Simulation summary

Formula & Symmetry & Functional & Energy of formation [eV/atom] \\
\hline
WICl3 & Cmmm, No. 65 & HSEsol & -0.72 \\
CdPdCl6 & R-3, No. 148 & r2SCAN+rVV10 & -0.86 \\
Cr3RuO6(OH)2 & C2/m & DFT-r2SCAN & -1.81 \\
Zr2VRe3 & P63/mmc, No. 194 & DFT-r2SCAN & -0.43 \\
W3Mn3B4 & Amm2, No. 38 & DFT-r2SCAN & -0.40 \\
K2CdO2 & Ibam & DFT-r2SCAN & -1.27 \\
RbAg2As & P4/nmm, No. 129 & r2SCAN+rVV10 & -0.27 \\
LiTbPd6 & Fm-3m & DFT-r2SCAN & -0.53 \\